With DFT (r2SCAN), we obtain for MgZr₄Pd₅ [P4/mmm] an imaginary part of the interband dielectric function at 3 eV of 6.1 and an imaginary part of the interband dielectric function at 5 eV of 11.
With DFT (r2SCAN), we obtain for In₅Ga₅Sn [P6̄m2] an imaginary part of the interband dielectric function at 3 eV of 6.4 and an imaginary part of the interband dielectric function at 5 eV of 1.4.
With DFT (r2SCAN), we obtain for Ca₂Ni₃Si₂ [Pmma] an imaginary part of the interband dielectric function at 0.5 eV of 56, an imaginary part of the interband dielectric function at 0.75 eV of 34, an imaginary part of the interband dielectric function at 1 eV of 26, an imaginary part of the interband dielectric function at 1.25 eV of 33, an imaginary part of the interband dielectric function at 1.5 eV of 24 and an imaginary part of the interband dielectric function at 2 eV of 14.
With DFT (r2SCAN), we obtain for Zr₃GeC₂ [P6₃/mmc] an imaginary part of the interband dielectric function at 3 eV of 14 and an imaginary part of the interband dielectric function at 5 eV of 9.1.